Q: What does the DFT code (rVV10) give for the +0.5% strained MOF Zn(pyz)2ZrF$_6$?
A: The pore-limiting diameter is 3.94 angstrom, the CO$_2$ binding strength is 57.0 kJ mol⁻¹, the C$_2$H$_2$ binding strength is 60.8 kJ mol⁻¹ and the Xe binding energy is 45.5 kJ mol⁻¹.

Task: estimate the r2SCAN-D4 geometry with van der Waals radii result for the −0.4% strained MOF Mn(pyz)2SnF$_6$.
Answer: pore-limiting diameter 4.02 angstrom

Task: estimate the r2SCAN-D4 geometry with van der Waals radii result for the +2% strained MOF Zn(pyz)2TiF$_6$.
Answer: pore-limiting diameter 3.59 angstrom

Q: What does r2SCAN-D4 geometry with van der Waals radii give for the MOF Mn(pyz)2GeF$_6$?
A: The pore-limiting diameter is 3.71 angstrom.